DFT results

Sr2Ca3Pt2 [C2/m, No. 12]; r2SCAN meta-GGA; electrons per atom (filled shells, Pt 5d): 9.6; band centre from the Fermi level (filled shells, Pt 5d): -2.98 eV
Mn3WO6 [R3, No. 146]; r2SCAN+U; shear modulus: 52.3 GPa; Young's modulus: 140 GPa; Poisson ratio: 0.34; density: 6.41 g/cm³; hydrostatic bulk modulus: 142 GPa; universal anisotropy index: 0.56
TbTaO4 [C2/c]; r2SCAN meta-GGA (remark: 4f levels left out); gap slope with pressure: -0.3 meV/GPa; calculated gap slope with log volume: 0.06 eV; calculated least direct gap slope with log volume: 0.69 eV; hydrostatic bulk modulus: 164 GPa
BiSbBr6 [C2, No. 5]; r2SCAN+rVV10 shifted to the HSE06 gap; refractive index at 589 nm (perpendicular to the ab plane): 2.48; refractive index at 589 nm (along a): 2.54; refractive index at 589 nm (along b): 2.54
Rb2KMnCl6 [P21/c, No. 14]; r2SCAN+U+rVV10; energy above hull: 34 meV/atom; density: 2.73 g/cm³
Ag2Hg7P8Br6 [C2/m, No. 12]; r2SCAN meta-GGA; electron mass (along b): 0.37 m_e; electron mass (at 14° from the normal to the ab plane): 0.47 m_e; electron mass (at 14° from a): 2.5 m_e
LaYInGa [P4mm, No. 99]; r2SCAN meta-GGA; resistivity times mean free path along worst axis: 25.4 ×10⁻¹⁶ Ω m²
CaMnIn4O8 [R3m, No. 160]; HSE06 hybrid DFT; calculated least direct gap: 0.60 eV
Ca3Ce2PuN6 [C2/m]; r2SCAN meta-GGA; electron mass (at 3° from a): 6.0 m_e; electron mass (at 3° from the normal to the ab plane): 15 m_e
Cs2Zn(N3)4 [Pca21, No. 29]; r2SCAN meta-GGA; electron mass (along b): 2.1 m_e; electron mass (along a): 7.0 m_e; electron mass (along c): 11 m_e
LaAu4Ge2 [Cmmm, No. 65]; r2SCAN meta-GGA; resistivity times mean free path along worst axis: 16.7 ×10⁻¹⁶ Ω m²
RbLaHgCl6 [P-31c, No. 163]; r2SCAN+rVV10; band centre from the valence band top (filled shells, Hg 5d): -4.82 eV; electrons per atom (filled shells, Cl 3p): 5.5; band centre from the valence band top (filled shells, Cl 3p): -1.20 eV
MnPd4PtAs [P4/mmm]; r2SCAN meta-GGA (remark: metallic, and in good metals electrons carry most of the heat); bulk over shear modulus: 2.61; longitudinal sound speed: 4.74 km/s; transverse sound speed: 2.39 km/s; mean sound speed: 2.68 km/s; Debye temperature: 319 K; minimum lattice thermal conductivity: 0.85 W/(m K)
ordered HgTe0.5Se0.5 [I-42d, No. 122]; HSE06 hybrid DFT; calculated band gap: 0.00 eV
ordered SrIn0.5Al3.5 [P-4m2, No. 115]; r2SCAN meta-GGA; resistivity times mean free path along worst axis: 86.1 ×10⁻¹⁶ Ω m²
VPO4 [Pnma, No. 62]; r2SCAN+U; elastic constant (C11): 270 GPa; elastic constant (C12): 85.2 GPa; elastic constant (C13): 99.6 GPa; elastic constant (C22): 172 GPa; elastic constant (C23): 60.1 GPa; elastic constant (C33): 183 GPa
Li2AlF6 [P42/mnm, No. 136]; r2SCAN meta-GGA; volume: 9.9 Å³ per atom
LiInTeSe [I212121, No. 24]; HSE06 hybrid DFT; calculated least direct gap: 2.40 eV; calculated band gap with spin-orbit coupling: 2.15 eV; calculated least direct gap with spin-orbit coupling: 2.15 eV
SrBe2As2 [P-3m1]; r2SCAN shifted to the HSE06 gap; refractive index at long wavelengths: 2.99; electronic permittivity: 8.96; refractive index at 589 nm: 3.55; birefringence at long wavelengths: 0.157; birefringence at 589 nm: 0.538; onset of direct absorption at 1 per μm: 2.12 eV
SrCd2 [Imma, No. 74]; r2SCAN meta-GGA; permittivity at 633 nm (ε1): -11; permittivity at 633 nm (ε2): 15
AgCu3O2 [R-3m, No. 166]; r2SCAN meta-GGA; gap slope with pressure: 10.7 meV/GPa; calculated gap slope with log volume: -0.91 eV; calculated least direct gap slope with log volume: -1.20 eV; hydrostatic bulk modulus: 84.5 GPa
C14 Laves phase Li2Ca [P63/mmc, No. 194]; r2SCAN meta-GGA; shear modulus: 8.2 GPa; Young's modulus: 21.0 GPa; Poisson ratio: 0.28; density: 1.05 g/cm³; hydrostatic bulk modulus: 15.7 GPa; universal anisotropy index: 0.04
PtPaO5 [C2/c, No. 15]; HSE06 hybrid DFT; calculated band gap with spin-orbit coupling: 0.00 eV
MnNi4Al3 [R-3m, No. 166]; r2SCAN meta-GGA; field gradient Vzz (Mn): -0.29 ×10²¹ V/m²; field gradient's asymmetry (Mn): 0.00; quadrupole coupling size (Mn): 2.27 MHz; highest NQR line (Mn): 0.682 MHz
Sr2AuAl3 [Fmmm, No. 69]; r2SCAN meta-GGA; plasma frequency: 3.68 eV; rms Fermi velocity: 5.14 ×10⁵ m/s; resistivity times mean free path: 20.6 ×10⁻¹⁶ Ω m²; lowest plasma frequency: 2.90 eV; highest plasma frequency: 4.12 eV; resistivity times mean free path along best axis: 17.8 ×10⁻¹⁶ Ω m²
RbNaWSe4 [P21/m]; r2SCAN+rVV10; quadrupole coupling size (Na): 1.20 MHz; highest NQR line (Na): 0.650 MHz; field gradient Vzz (W): 4.21 ×10²¹ V/m²; field gradient's asymmetry (W): 0.62
LiPbRu2O8 [C2/m, No. 12]; r2SCAN meta-GGA; electrons per atom (filled shells, Pb 6s): 1.8; band centre from the Fermi level (filled shells, Pb 6s): -6.65 eV; electrons per atom (filled shells, Pb 6p): 0.8; band centre from the Fermi level (filled shells, Pb 6p): -4.97 eV; electrons per atom (filled shells, Ru 4d): 5.3; band centre from the Fermi level (filled shells, Ru 4d): -6.32 eV
Zr4Zn3 [I4/mmm, No. 139]; r2SCAN meta-GGA; volume: 19.4 Å³ per atom
RbGaSn2F8 [P-1, No. 2]; r2SCAN+rVV10; mean Bader charge (Rb): 0.91 e; mean Bader charge (Ga): 2.19 e; mean Bader charge (Sn): 1.61 e; mean Bader charge (F): -0.79 e
Hf2TiRh5 [Pbam, No. 55]; r2SCAN meta-GGA; mean interband ε2 from 800 to 2500 nm: 42
C10H18BrNO4S [P21, No. 4]; HSE06 hybrid DFT; calculated band gap: 4.96 eV
Cu2GeTeS2 [Imm2, No. 44]; r2SCAN meta-GGA; shear modulus: 33.0 GPa; Young's modulus: 85.7 GPa; Poisson ratio: 0.30; density: 5.19 g/cm³; hydrostatic bulk modulus: 70.9 GPa; universal anisotropy index: 0.76